Relaxed structures from a DFT study of these cases:
- C on O's site with added H near the interface of amorphous HfO2 on amorphous In2O3
- C on O's site near the interface of amorphous HfO2 on amorphous In2O3

They can include metastable forms and reference structures, such as a clean host or a free molecule. Learned potentials proposed many of the starting structures, and made any amorphous part.

A periodic cell (CHHf40In52O157, charge +3), relaxed in r2SCAN:
251
Lattice="11 0 0 0 11 0 0 0 26.2338" pbc="T T T"
O 10.889 9.511 0.043
Hf 5.569 5.476 0.321
O 9.529 7.188 0.321
Hf 7.734 8.153 0.282
O 5.803 9.463 0.297
O 10.997 4.56 0.461
O 3.88 6.442 0.498
In 9.841 0.252 0.624
O 1.074 0.864 0.554
In 1.798 5.697 0.637
O 7.743 0.853 0.74
O 2.75 3.692 0.997
O 2.76 9.722 1.094
In 5.734 0.334 1.418
In 0.795 2.897 1.422
In 4.23 8.293 1.374
O 3.798 1.291 1.614
O 6.513 7.166 1.66
O 8.632 9.314 1.772
O 9.933 1.961 1.906
In 10.74 8.358 1.934
In 7.958 2.817 2.03
O 5.59 4.564 2.066
O 1.541 7.296 2.088
In 2.13 0.177 2.451
O 6.121 2.003 2.662
In 4.204 3.077 2.751
O 8.385 4.722 2.836
O 1.111 4.792 2.918
O 0.223 10.208 3.12
O 1.398 1.973 3.306
In 6.678 5.842 3.317
O 5.619 10.184 3.302
O 4.206 7.583 3.361
In 7.437 9.126 3.434
In 10.211 5.287 3.587
In 2.374 6.483 3.823
O 10.104 7.415 3.754
In 10.312 1.407 3.931
O 8.275 2 4.107
O 3.542 4.556 4.262
O 2.687 10.626 4.527
In 6.355 0.986 4.588
O 7.232 7.428 4.571
O 4.345 2.05 4.698
O 10.478 3.414 4.75
In 1.622 3.617 4.694
In 4.209 9.132 4.79
O 7.863 10.417 4.987
In 0.85 9.65 5.097
O 6.476 4.887 5.208
O 2.277 8.074 5.359
In 8.358 3.524 5.567
O 1.319 5.599 5.627
O 10.649 0.451 5.738
O 9.27 5.453 5.681
In 9.194 7.489 5.658
In 4.83 3.765 5.896
In 3.186 0.933 6.17
O 6.681 2.414 6.239
O 5.094 10.818 6.239
O 1.773 2.55 6.496
In 6.293 6.551 6.501
O 4.757 8.019 6.51
O 10.479 8.904 6.534
In 8.95 10.44 6.719
In 2.675 6.725 7.04
In 10.802 4.88 7.058
O 7.74 8.061 7.114
O 4.496 5.431 7.327
O 9.596 3.07 7.409
In 0.257 1.531 7.541
O 4.188 2.437 7.523
O 1.871 10.873 7.63
In 5.966 1.342 7.837
In 5.686 9.391 7.843
O 7.39 10.739 8.135
O 1.662 5.015 8.158
O 7.358 5.301 8.21
O 10.226 6.588 8.206
O 10.112 0.016 8.475
In 0.378 9.193 8.61
In 2.848 3.465 8.709
O 1.81 7.681 8.704
In 8.338 7.138 8.932
O 5.962 7.747 9.12
O 4.686 10.959 9.078
In 8.457 3.566 9.236
O 1.385 2.082 9.404
In 5.546 5.511 9.381
O 6.698 2.334 9.492
In 2.634 0.289 9.63
In 0.695 6.027 9.726
O 10.332 4.378 9.775
O 9.463 8.793 9.782
In 8.586 10.919 10.007
O 4.025 4.353 10.15
O 1.365 9.897 10.506
O 9.218 1.923 10.701
In 5.571 1.117 10.835
In 0.182 2.942 11.021
O 7.702 6.917 11.049
O 6.645 10.228 10.97
O 7.78 4.545 11.109
In 5.798 8.287 11.13
C 6.968 5.648 11.216
O 3.895 7.333 11.22
O 3.569 1.316 11.259
O 1.519 4.719 11.455
O 0.499 7.142 11.518
In 9.702 8.263 11.798
In 2.164 8.466 11.799
In 3.491 5.359 11.947
O 9.027 10.279 12.062
H 6.513 5.67 12.212
O 6.667 1.474 12.534
In 8.205 2.916 12.459
O 0.939 1.688 12.671
O 10.16 3.75 12.844
In 3.006 2.274 13.023
In 0.137 5.55 13.025
In 10.571 0.097 13.144
O 4.352 3.831 13.135
O 6.158 8.614 13.198
In 7.193 10.532 13.17
O 0.215 9.108 13.319
O 3.32 9.219 13.344
O 9.432 6.992 13.432
O 3.065 6.449 13.777
O 9.241 1.6 13.943
O 1.496 3.994 14.181
O 5.682 6.13 14.204
In 7.526 7.221 14.243
O 7.224 3.623 14.282
O 3.715 1.069 14.574
Hf 0.079 2.638 14.595
Hf 4.403 7.909 14.591
In 2.334 10.461 14.704
O 8.654 9.166 14.757
Hf 5.374 4.218 14.866
O 0.543 0.526 15.027
O 0.397 6.342 15.027
O 6.944 0.33 15.148
Hf 10.561 8.218 15.105
Hf 2.259 5.505 15.473
Hf 7.958 2.215 15.6
O 9.68 3.642 15.638
O 1.388 8.823 15.609
O 6.168 8.15 15.771
O 3.548 3.93 15.872
O 3.919 9.684 15.976
O 8.509 6.411 16.149
Hf 4.95 0.555 16.193
O 5.923 2.503 16.301
O 3.435 7.083 16.259
O 9.213 0.861 16.537
O 0.945 2.42 16.533
Hf 8.173 10.124 16.532
O 5.824 5.192 16.733
O 10.157 9.432 16.901
Hf 9.276 4.788 17.22
Hf 6.764 6.979 17.222
Hf 2.371 8.508 17.337
Hf 0.15 0.757 17.395
O 1.74 5.059 17.37
O 8.078 3.193 17.469
O 6.264 10.582 17.455
O 3.703 1.125 17.607
Hf 2.572 3.147 17.634
O 8.005 8.444 17.83
O 1.558 10.374 17.86
O 0.69 7.505 18.029
Hf 6.29 3.866 18.108
O 4.4 3.41 18.544
O 7.652 5.498 18.49
O 10.567 4.511 18.699
O 8.48 10.491 18.795
O 1.537 1.688 18.905
Hf 10.035 8.622 18.889
O 10.128 1.56 19.016
O 5.918 7.697 19.075
O 3.295 9.082 19.077
Hf 6.644 9.662 19.171
Hf 1.187 5.84 19.312
Hf 2.967 0.158 19.358
O 3.105 6.374 19.492
O 2.134 3.918 19.604
O 8.978 7.299 19.956
O 5.017 10.645 19.959
Hf 0.232 2.968 20.089
O 6.07 4.439 20.177
O 10.508 9.967 20.271
Hf 8.982 0.619 20.432
Hf 7.164 6.354 20.411
Hf 4.09 3.613 20.529
O 0.427 7.514 20.527
Hf 3.976 7.749 20.474
O 7.202 1.79 20.572
O 3.7 1.657 20.775
O 0.298 4.941 21.123
O 7.254 10.197 21.079
O 1.956 10.729 21.175
O 9.598 2.49 21.326
O 8.505 5.09 21.299
O 5.495 6.93 21.462
Hf 5.672 0.74 21.594
Hf 7.455 3.466 21.836
Hf 0.849 9.121 21.757
O 1.117 2.479 21.931
O 3.239 4.747 21.924
Hf 9.929 6.538 21.865
O 2.741 8.082 21.99
O 7.847 7.513 22.12
O 5.386 2.8 22.204
O 9.338 0.136 22.394
O 10.018 8.536 22.66
O 4.256 10.906 22.738
Hf 2.498 1.075 22.793
Hf 8.088 9.566 22.922
Hf 1.349 4.445 22.97
O 6.428 4.888 23.034
O 0.733 6.489 23.087
Hf 10.254 1.796 23.282
O 6.793 0.349 23.497
O 8.217 2.812 23.525
Hf 6.422 6.878 23.462
Hf 4.439 4.403 23.585
O 6.172 8.891 23.647
O 0.835 0.593 23.783
O 3.003 2.832 23.772
O 1.153 9.035 23.846
O 4.524 6.461 23.93
O 10.801 3.661 23.984
O 9.347 6.26 23.956
Hf 2.586 7.303 24.005
O 2.511 5.216 24.457
Hf 5.014 10.316 24.566
Hf 10.466 7.883 24.732
O 8.581 9.023 24.844
O 3.152 0.472 24.861
O 3.507 8.927 24.919
O 9.381 1.136 25.012
Hf 7.445 1.774 25.107
In 9.446 4.702 25.347
O 6.897 6.567 25.432
O 5.027 3.89 25.456
Hf 1.78 10.149 25.542
O 5.504 1.125 25.603
O 1.246 7.291 25.595
In 3.579 2.268 25.881
O 7.86 3.573 26.176

A periodic cell (CHHf40In52O157, charge +3), relaxed in r2SCAN:
251
Lattice="11 0 0 0 11 0 0 0 26.2338" pbc="T T T"
O 10.905 9.513 0.02
Hf 5.389 5.49 0.158
O 9.529 7.207 0.297
Hf 7.75 8.216 0.257
O 5.828 9.515 0.262
O 1.099 0.87 0.537
O 10.954 4.589 0.476
In 9.821 0.236 0.613
O 3.797 6.535 0.573
O 7.725 0.886 0.742
In 1.737 5.749 0.73
O 2.732 3.726 0.978
O 2.798 9.734 1.107
In 5.723 0.389 1.388
In 0.788 2.895 1.368
In 4.322 8.358 1.44
O 3.796 1.335 1.602
O 8.684 9.406 1.73
O 6.561 7.498 1.849
O 9.937 1.966 1.872
In 10.709 8.413 1.929
In 7.968 2.835 1.98
O 5.553 4.686 1.958
O 1.485 7.361 2.15
In 2.142 0.201 2.439
O 6.115 2.084 2.638
In 4.216 3.141 2.706
O 8.364 4.745 2.789
O 1.117 4.843 2.907
O 0.219 10.261 3.126
O 1.391 2.003 3.279
In 6.661 5.878 3.252
In 7.365 9.084 3.336
O 5.582 10.232 3.268
O 4.197 7.613 3.422
In 10.192 5.305 3.532
O 10.022 7.426 3.699
In 2.37 6.53 3.84
In 10.317 1.417 3.897
O 8.283 2.011 4.082
O 3.554 4.569 4.244
In 6.366 0.994 4.541
O 2.677 10.656 4.524
O 7.18 7.428 4.586
O 4.353 2.055 4.676
O 10.478 3.444 4.723
In 1.629 3.635 4.662
In 4.203 9.17 4.833
O 7.844 10.378 4.921
In 0.843 9.686 5.088
O 6.482 4.878 5.163
O 2.265 8.119 5.388
In 8.366 3.537 5.547
O 1.359 5.619 5.619
In 9.146 7.524 5.594
O 10.626 0.487 5.735
O 9.265 5.481 5.655
In 4.847 3.757 5.867
In 3.185 0.959 6.153
O 6.7 2.402 6.223
O 5.084 10.804 6.24
In 6.283 6.558 6.441
O 1.769 2.569 6.48
O 10.453 8.916 6.5
O 4.73 8.018 6.571
In 8.928 10.461 6.664
In 10.816 4.92 7.002
In 2.701 6.748 7.036
O 7.722 8.062 7.089
O 4.533 5.428 7.321
O 9.626 3.121 7.43
In 0.243 1.553 7.535
O 4.195 2.439 7.513
O 1.857 10.894 7.625
In 5.968 1.335 7.82
In 5.716 9.376 7.862
O 1.666 5.027 8.145
O 7.396 10.734 8.111
O 10.245 6.589 8.198
O 7.4 5.305 8.254
O 10.099 0.003 8.463
In 0.392 9.212 8.546
In 2.848 3.473 8.692
O 1.819 7.706 8.681
In 8.347 7.148 8.89
O 4.688 10.945 9.088
O 6.12 7.747 9.178
In 8.482 3.597 9.279
O 1.375 2.103 9.395
In 5.552 5.509 9.36
O 6.749 2.283 9.477
In 2.631 0.318 9.624
In 0.72 6.044 9.708
O 9.441 8.734 9.787
O 10.316 4.453 9.9
In 8.57 10.98 9.988
O 4.034 4.335 10.136
O 1.359 9.904 10.482
O 9.24 1.966 10.697
In 5.57 1.136 10.84
In 0.2 2.946 11.042
O 6.661 10.239 10.976
O 7.709 4.531 11.166
O 3.903 7.313 11.152
In 5.756 8.325 11.156
O 3.566 1.331 11.27
C 6.746 5.511 11.318
O 1.577 4.708 11.462
O 0.662 7.166 11.496
O 7.344 6.815 11.56
In 9.985 8.425 11.762
In 2.27 8.523 11.752
In 3.547 5.339 11.956
O 9.087 10.342 12.003
H 6.144 5.266 12.205
O 6.698 1.487 12.512
In 8.222 2.937 12.502
O 0.951 1.699 12.686
O 10.186 3.768 12.882
In 0.213 5.545 12.976
In 3.026 2.305 13.06
In 10.561 0.144 13.199
O 4.447 3.82 13.164
O 6.057 8.702 13.225
In 7.232 10.559 13.157
O 9.608 7.041 13.303
O 0.318 9.199 13.323
O 3.328 9.172 13.395
In 7.606 7.27 13.768
O 3.442 6.352 13.879
O 9.245 1.618 13.966
O 1.58 3.981 14.171
O 7.244 3.591 14.335
O 3.686 1.035 14.566
Hf 0.117 2.678 14.605
O 6.039 6.225 14.65
O 8.651 9.162 14.571
Hf 4.512 8.04 14.721
In 2.291 10.433 14.709
Hf 5.418 4.206 14.937
O 0.541 6.344 14.931
O 6.92 0.325 15.122
O 0.541 0.565 15.072
Hf 10.554 8.153 15.073
Hf 2.364 5.519 15.492
O 1.344 8.816 15.648
Hf 7.978 2.148 15.65
O 9.695 3.598 15.681
O 6.292 8.463 15.81
O 3.565 3.883 15.889
O 3.896 9.704 16
O 8.708 6.393 16.069
Hf 4.927 0.576 16.204
O 5.919 2.505 16.299
O 3.464 7.132 16.32
O 9.18 0.723 16.535
Hf 8.054 9.964 16.453
O 0.941 2.463 16.557
O 5.716 5.144 16.845
Hf 6.891 6.84 16.802
O 10 9.176 16.806
Hf 9.306 4.747 17.261
Hf 0.132 0.798 17.382
O 1.785 5.074 17.375
Hf 2.32 8.498 17.39
O 8.088 3.156 17.508
O 6.271 10.672 17.468
O 3.64 1.105 17.593
Hf 2.578 3.14 17.652
O 7.829 8.336 17.837
O 1.464 10.358 17.867
O 0.684 7.482 18.083
Hf 6.303 3.838 18.165
O 7.642 5.529 18.396
O 4.413 3.336 18.569
O 10.596 4.482 18.718
O 8.514 10.35 18.778
O 1.507 1.675 18.916
Hf 9.955 8.606 18.855
O 10.091 1.551 18.998
Hf 6.589 9.636 19.137
O 3.197 9.042 19.165
O 5.828 7.75 19.276
Hf 2.923 0.133 19.378
Hf 1.203 5.828 19.353
O 2.129 3.892 19.618
O 3.132 6.308 19.555
O 9.029 7.222 19.925
O 4.971 10.671 19.911
Hf 0.22 2.94 20.106
O 6.074 4.449 20.172
Hf 7.12 6.389 20.326
O 10.499 9.91 20.266
Hf 8.956 0.576 20.397
O 7.186 1.78 20.524
Hf 4.067 3.602 20.532
Hf 4.019 7.675 20.532
O 0.473 7.441 20.608
O 3.647 1.646 20.79
O 7.213 10.199 21.039
O 0.288 4.91 21.15
O 1.932 10.704 21.19
O 9.573 2.468 21.303
O 8.449 5.099 21.289
Hf 5.64 0.728 21.549
O 5.478 6.746 21.586
Hf 7.455 3.449 21.813
Hf 9.895 6.519 21.849
Hf 0.85 9.077 21.759
O 3.211 4.725 21.939
O 1.079 2.45 21.955
O 7.82 7.552 22.029
O 2.762 8.004 22.067
O 5.37 2.794 22.16
O 9.316 0.115 22.354
O 10.012 8.515 22.656
O 4.253 10.87 22.709
Hf 2.483 1.042 22.796
Hf 8.059 9.548 22.892
Hf 1.315 4.426 23.001
O 6.473 4.776 23.159
O 0.585 6.423 23.219
Hf 10.235 1.759 23.264
O 6.774 0.291 23.467
O 8.215 2.729 23.477
Hf 6.584 6.769 23.492
Hf 4.44 4.369 23.559
O 6.195 8.795 23.68
O 0.819 0.553 23.783
O 2.972 2.81 23.775
O 1.166 8.988 23.85
O 9.114 6.283 23.929
O 10.761 3.633 24.005
Hf 2.636 7.282 24.061
O 4.659 6.36 24.157
O 2.53 5.214 24.43
Hf 5.04 10.284 24.534
Hf 10.47 7.859 24.711
O 3.154 0.432 24.835
O 8.602 9.046 24.82
O 3.533 8.9 24.93
O 9.362 1.083 24.994
Hf 7.437 1.754 25.08
In 9.416 4.723 25.329
O 4.969 3.812 25.442
Hf 1.796 10.111 25.545
O 5.494 1.113 25.559
O 6.886 6.576 25.576
O 1.259 7.298 25.617
In 3.524 2.235 25.863
O 7.875 3.537 26.122

A periodic cell (CHHf40In52O157, charge +3), relaxed in r2SCAN:
251
Lattice="11 0 0 0 11 0 0 0 26.2338" pbc="T T T"
O 10.906 9.523 0.021
Hf 5.368 5.495 0.14
O 9.529 7.225 0.314
Hf 7.749 8.226 0.262
O 5.828 9.523 0.265
O 1.102 0.887 0.528
O 10.94 4.602 0.466
In 9.814 0.239 0.623
O 3.782 6.547 0.581
O 7.719 0.898 0.748
In 1.72 5.762 0.749
O 2.724 3.74 0.979
O 2.794 9.753 1.108
In 0.776 2.906 1.346
In 5.721 0.403 1.39
In 4.317 8.374 1.426
O 3.796 1.351 1.602
O 8.688 9.436 1.73
O 9.929 1.984 1.864
O 6.581 7.54 1.877
In 10.697 8.437 1.938
In 7.961 2.855 1.973
O 5.554 4.715 1.954
O 1.471 7.389 2.155
In 2.137 0.224 2.433
O 6.11 2.107 2.638
In 4.215 3.168 2.692
O 8.348 4.752 2.832
O 1.095 4.879 2.898
O 0.211 10.293 3.113
O 1.382 2.032 3.264
In 6.649 5.914 3.257
In 7.382 9.108 3.349
O 5.59 10.259 3.276
O 4.198 7.638 3.412
In 10.179 5.363 3.537
O 10.009 7.483 3.74
In 2.372 6.559 3.832
In 10.319 1.451 3.889
O 8.282 2.021 4.075
O 3.543 4.603 4.223
In 6.357 1.016 4.542
O 2.665 10.684 4.521
In 1.626 3.663 4.637
O 7.181 7.46 4.61
O 4.339 2.09 4.667
O 10.475 3.483 4.734
In 4.195 9.205 4.812
O 7.838 10.399 4.944
In 0.821 9.702 5.072
O 6.455 4.919 5.172
O 2.25 8.149 5.369
In 8.341 3.574 5.502
O 9.23 5.512 5.632
O 1.351 5.649 5.607
O 10.643 0.521 5.72
In 9.129 7.557 5.663
In 4.824 3.79 5.856
In 3.18 0.99 6.147
O 6.695 2.438 6.214
O 5.081 10.852 6.229
In 6.26 6.606 6.434
O 1.777 2.613 6.461
O 4.713 8.068 6.549
O 10.445 8.961 6.518
In 8.941 10.525 6.67
In 10.796 4.941 6.945
In 2.655 6.788 7.024
O 7.682 8.061 7.159
O 4.475 5.475 7.288
O 9.623 3.159 7.425
In 0.257 1.604 7.515
O 4.189 2.486 7.513
O 1.862 10.946 7.634
In 5.962 1.371 7.813
In 5.706 9.414 7.842
O 7.389 10.762 8.11
O 1.598 5.033 8.152
O 10.146 6.546 8.185
O 7.352 5.335 8.347
O 10.095 0.106 8.443
In 0.399 9.292 8.569
In 2.837 3.52 8.685
O 1.76 7.717 8.662
In 8.309 7.196 9.01
O 4.688 10.993 9.07
In 8.473 3.596 9.23
O 5.977 7.75 9.16
In 5.47 5.614 9.304
O 1.364 2.157 9.393
O 6.729 2.341 9.464
In 2.645 0.37 9.63
In 0.629 6.065 9.683
O 9.534 8.837 9.704
In 8.588 10.968 9.983
O 4.025 4.416 10.116
O 10.19 4.514 10.056
O 1.408 9.943 10.481
O 9.218 1.976 10.697
In 5.57 1.184 10.832
In 0.188 2.948 11.049
O 6.636 10.298 10.959
In 5.781 8.368 11.142
O 7.528 4.438 11.21
O 3.902 7.319 11.201
O 3.568 1.413 11.252
C 6.61 5.29 11.294
O 7.742 7.379 11.381
O 1.567 4.71 11.465
O 0.576 7.169 11.463
In 9.798 8.335 11.741
In 2.198 8.51 11.765
In 3.529 5.342 11.975
O 9.062 10.338 12.006
H 6.305 5.49 12.345
O 6.678 1.502 12.524
In 8.273 2.842 12.546
O 0.935 1.665 12.675
O 10.184 3.738 12.908
In 0.201 5.528 12.96
In 3.017 2.315 13.085
O 4.491 3.805 13.123
In 7.216 10.568 13.144
In 10.581 0.075 13.188
O 6.004 8.715 13.225
O 0.259 9.116 13.302
O 9.614 6.949 13.383
O 3.273 9.104 13.427
In 7.606 7.32 13.626
O 3.577 6.264 13.94
O 9.262 1.557 13.988
O 1.619 3.912 14.16
O 7.265 3.56 14.333
O 3.687 1.004 14.553
Hf 0.13 2.634 14.609
O 6.189 6.203 14.634
O 8.631 9.113 14.57
Hf 4.519 8.034 14.749
In 2.285 10.402 14.732
Hf 5.437 4.202 14.909
O 0.625 6.316 14.885
O 6.919 0.309 15.116
O 0.542 0.532 15.07
Hf 10.534 8.079 15.086
Hf 2.4 5.483 15.504
Hf 7.984 2.128 15.673
O 9.707 3.555 15.699
O 1.318 8.79 15.667
O 6.277 8.443 15.824
O 3.592 3.84 15.885
O 3.894 9.693 16.012
O 8.879 6.398 16.143
Hf 4.926 0.573 16.2
O 5.925 2.502 16.29
O 3.448 7.119 16.332
Hf 8.044 9.941 16.446
O 9.175 0.698 16.55
O 0.947 2.427 16.561
Hf 6.991 6.799 16.716
O 5.733 5.162 16.806
O 9.987 9.162 16.809
Hf 9.341 4.708 17.285
Hf 0.128 0.768 17.39
O 1.795 5.042 17.378
Hf 2.307 8.476 17.401
O 8.083 3.137 17.526
O 6.273 10.671 17.461
O 3.64 1.095 17.593
Hf 2.585 3.106 17.656
O 7.801 8.316 17.832
O 1.471 10.341 17.874
Hf 6.298 3.85 18.141
O 0.681 7.455 18.102
O 7.644 5.526 18.375
O 4.418 3.335 18.565
O 10.618 4.451 18.743
Hf 9.941 8.588 18.845
O 8.511 10.325 18.786
O 1.51 1.651 18.923
O 10.095 1.53 19.005
Hf 6.58 9.635 19.136
O 3.191 9.015 19.189
Hf 2.924 0.111 19.385
Hf 1.215 5.806 19.371
O 5.826 7.773 19.36
O 2.136 3.866 19.625
O 3.147 6.274 19.573
O 9.041 7.195 19.923
O 4.971 10.686 19.898
Hf 0.232 2.913 20.118
O 6.085 4.441 20.159
Hf 7.122 6.381 20.318
O 10.503 9.88 20.261
Hf 8.954 0.56 20.401
O 7.194 1.768 20.536
Hf 4.074 3.599 20.53
O 0.492 7.409 20.636
Hf 4.025 7.644 20.558
O 3.647 1.641 20.797
O 7.205 10.195 21.042
O 0.296 4.889 21.164
O 1.933 10.691 21.198
O 9.579 2.452 21.309
O 8.447 5.091 21.299
Hf 5.638 0.725 21.544
O 5.478 6.688 21.614
Hf 7.46 3.438 21.817
Hf 0.85 9.06 21.761
O 3.209 4.708 21.943
Hf 9.897 6.506 21.855
O 1.08 2.43 21.969
O 7.817 7.549 22.021
O 2.768 7.986 22.092
O 5.374 2.793 22.157
O 9.323 0.096 22.354
O 10.013 8.501 22.659
O 4.258 10.856 22.706
Hf 2.489 1.03 22.8
Hf 8.056 9.536 22.891
Hf 1.318 4.415 23.012
O 6.488 4.75 23.191
O 0.562 6.399 23.247
Hf 10.239 1.741 23.268
O 6.776 0.281 23.472
O 8.225 2.717 23.479
Hf 6.606 6.749 23.498
Hf 4.446 4.362 23.558
O 6.198 8.778 23.688
O 0.826 0.537 23.797
O 2.972 2.804 23.78
O 9.082 6.281 23.934
O 1.165 8.975 23.854
O 10.764 3.613 24.013
Hf 2.641 7.277 24.082
O 4.676 6.343 24.187
O 2.538 5.211 24.43
Hf 5.046 10.279 24.533
Hf 10.468 7.856 24.719
O 3.161 0.427 24.831
O 8.604 9.045 24.821
O 3.535 8.896 24.944
O 9.36 1.07 24.998
Hf 7.436 1.746 25.079
In 9.409 4.707 25.308
O 4.961 3.802 25.446
Hf 1.791 10.116 25.539
O 5.494 1.109 25.557
O 6.883 6.582 25.6
O 1.256 7.299 25.626
In 3.514 2.233 25.863
O 7.871 3.535 26.119

A periodic cell (CHHf40In52O157, charge +3), relaxed in r2SCAN:
251
Lattice="11 0 0 0 11 0 0 0 26.2338" pbc="T T T"
O 10.852 9.477 0.035
Hf 5.69 5.373 0.307
O 9.522 7.138 0.291
Hf 7.708 8.11 0.268
O 5.791 9.399 0.318
O 0.007 4.512 0.409
In 1.843 5.61 0.461
O 3.962 6.298 0.457
In 9.807 0.216 0.634
O 1.028 0.832 0.553
O 7.706 0.844 0.761
O 2.731 3.623 1.004
O 2.707 9.684 1.081
In 4.137 8.205 1.217
In 0.746 2.862 1.427
In 5.711 0.261 1.452
O 3.785 1.239 1.642
O 6.584 7.002 1.588
O 8.631 9.249 1.786
In 10.754 8.255 1.911
O 9.89 1.899 1.97
In 7.909 2.756 2.042
O 1.564 7.166 1.966
O 5.676 4.446 2.062
In 2.093 0.133 2.437
O 6.097 1.912 2.735
In 4.227 3.049 2.741
O 8.457 4.67 2.7
O 1.067 4.666 2.915
O 0.236 10.1 3.092
O 4.193 7.564 3.231
O 1.326 1.88 3.302
In 6.785 5.773 3.271
O 5.644 10.169 3.376
In 7.512 9.165 3.507
In 10.207 5.202 3.604
In 2.384 6.406 3.709
O 10.327 7.349 3.858
In 10.266 1.386 4.013
O 8.234 2.02 4.183
O 3.531 4.574 4.21
O 7.42 7.379 4.473
In 1.686 3.504 4.621
O 2.675 10.605 4.567
In 6.301 0.987 4.684
In 4.171 9.095 4.652
O 4.247 2.122 4.756
O 10.525 3.336 4.905
In 0.848 9.562 5.041
O 7.827 10.449 5.068
O 6.416 4.915 5.186
O 2.32 7.97 5.282
O 9.176 5.313 5.541
O 1.289 5.495 5.581
In 8.282 3.473 5.67
O 10.596 0.354 5.779
In 9.53 7.278 5.848
In 4.757 3.829 5.954
In 3.136 0.969 6.222
In 6.397 6.731 6.236
O 6.569 2.495 6.319
O 5.061 0.035 6.371
O 1.659 2.473 6.447
O 4.989 8.245 6.37
O 10.626 8.88 6.61
In 8.925 10.263 6.786
In 10.919 4.524 6.902
In 2.508 6.589 6.945
O 4.468 5.668 7.118
O 7.928 8.025 7.096
In 0.214 1.434 7.586
O 9.539 2.992 7.555
O 4.091 2.627 7.735
O 1.867 10.877 7.702
O 10.149 6.278 7.798
In 5.857 1.439 7.933
In 5.636 9.503 7.87
O 7.349 10.739 8.133
O 1.68 4.903 8.261
O 7.278 5.286 8.37
O 1.816 7.645 8.574
In 0.544 9.296 8.612
O 10.038 10.915 8.582
In 8.419 7.021 8.898
In 5.345 5.84 9.034
O 6.049 7.818 9.137
O 4.669 10.967 9.176
In 2.858 3.503 9.291
O 1.274 2.043 9.436
In 8.47 3.692 9.353
In 0.509 6.22 9.508
O 6.923 2.077 9.604
In 2.64 0.348 9.688
O 10.045 8.126 9.718
In 8.425 0.281 9.988
O 10.301 4.592 10.029
O 4.429 4.548 10.22
O 1.524 9.828 10.495
O 9.264 2.106 10.769
In 5.55 1.12 10.98
O 6.644 10.273 11.007
O 3.582 1.642 11.111
In 0.193 2.987 11.091
O 7.877 6.975 11.069
O 3.971 7.349 11.099
O 7.703 4.602 11.247
In 5.825 8.357 11.171
O 2.064 4.067 11.431
H 6.208 5.902 11.642
O 0.832 6.857 11.562
C 7.323 5.828 11.751
In 9.854 8.259 11.754
O 9.129 10.282 11.793
In 2.24 8.43 11.875
In 3.639 5.447 11.998
In 8.216 2.951 12.518
O 6.771 1.439 12.589
O 0.879 1.681 12.744
In 2.928 2.547 12.944
O 10.176 3.865 12.916
In 0.234 5.603 13.136
In 10.44 0.058 13.239
O 4.489 3.947 13.226
O 6.107 8.621 13.2
O 0.344 9.137 13.161
In 7.293 10.429 13.188
O 3.408 9.332 13.303
O 9.628 7.068 13.449
O 3.211 6.551 13.782
In 7.774 6.058 13.917
O 9.24 1.678 13.966
O 1.511 4.114 14.183
O 7.298 3.809 14.354
O 3.671 1.235 14.489
O 8.89 9.599 14.505
Hf 0.109 2.675 14.598
Hf 4.591 8.135 14.627
In 2.34 10.596 14.591
O 5.787 6.254 14.778
Hf 5.332 4.216 15.042
Hf 10.587 8.304 15.018
O 6.899 0.369 15.128
O 0.494 0.56 15.078
O 0.48 6.433 15.127
Hf 2.34 5.638 15.525
O 1.39 8.956 15.525
Hf 7.974 2.178 15.638
O 9.689 3.623 15.681
O 6.303 8.575 15.818
O 3.5 3.956 15.895
O 3.929 9.806 15.885
O 8.421 6.268 15.985
Hf 4.924 0.614 16.155
O 5.917 2.552 16.264
O 3.474 7.218 16.29
Hf 8.068 10.013 16.428
O 0.957 2.49 16.524
O 9.151 0.802 16.555
O 10.018 9.217 16.785
Hf 6.68 6.956 16.903
O 5.646 5.155 16.954
Hf 9.247 4.774 17.254
Hf 2.272 8.572 17.296
Hf 0.114 0.847 17.371
O 1.791 5.123 17.397
O 8.067 3.177 17.5
O 6.257 10.744 17.491
O 3.633 1.123 17.57
Hf 2.558 3.184 17.663
O 7.903 8.359 17.782
O 1.407 10.401 17.867
O 0.688 7.531 18.034
Hf 6.297 3.846 18.214
O 7.636 5.544 18.414
O 4.398 3.329 18.581
O 10.576 4.519 18.69
Hf 9.96 8.637 18.844
O 8.51 10.383 18.76
O 1.493 1.723 18.898
O 10.073 1.585 19.005
O 5.839 7.715 19.023
O 3.205 9.11 19.016
Hf 6.601 9.649 19.099
Hf 2.913 0.172 19.343
Hf 1.191 5.869 19.327
O 2.116 3.93 19.623
O 3.101 6.372 19.554
O 8.982 7.292 19.928
O 4.948 10.567 19.979
Hf 0.191 2.979 20.099
O 6.046 4.465 20.195
Hf 7.132 6.403 20.301
O 10.47 9.958 20.265
Hf 8.944 0.592 20.405
Hf 3.993 7.805 20.414
O 7.155 1.798 20.535
Hf 4.057 3.606 20.548
O 0.413 7.494 20.533
O 3.67 1.64 20.762
O 7.228 10.201 21.028
O 0.252 4.928 21.13
O 1.91 10.747 21.158
O 9.554 2.481 21.32
O 8.44 5.109 21.261
O 5.477 6.918 21.416
Hf 5.637 0.719 21.564
Hf 0.82 9.117 21.719
Hf 7.418 3.477 21.827
Hf 9.891 6.532 21.84
O 1.078 2.474 21.933
O 3.183 4.715 21.952
O 2.744 8.121 21.951
O 7.818 7.529 22.076
O 5.345 2.794 22.184
O 9.292 0.132 22.375
O 9.997 8.528 22.645
O 4.223 10.909 22.739
Hf 2.452 1.063 22.795
Hf 8.057 9.548 22.901
Hf 1.302 4.433 22.971
O 6.392 4.854 23.066
O 0.72 6.486 23.07
Hf 10.202 1.788 23.279
Hf 6.377 6.863 23.391
O 6.751 0.338 23.485
O 8.167 2.783 23.513
Hf 4.407 4.379 23.595
O 6.141 8.879 23.627
O 0.789 0.596 23.793
O 2.963 2.808 23.788
O 1.143 9.046 23.807
O 9.338 6.245 23.925
O 4.473 6.447 23.851
Hf 2.567 7.309 23.933
O 10.743 3.655 23.971
O 2.468 5.206 24.48
Hf 4.989 10.3 24.545
Hf 10.45 7.87 24.699
O 8.559 9.002 24.823
O 3.117 0.434 24.862
O 3.497 8.884 24.94
O 9.333 1.131 25.028
Hf 7.401 1.763 25.102
O 5.015 3.815 25.442
In 9.41 4.717 25.359
O 6.887 6.558 25.358
Hf 1.732 10.118 25.529
O 5.481 1.063 25.628
O 1.25 7.312 25.553
In 3.558 2.216 25.887
O 7.785 3.592 26.167
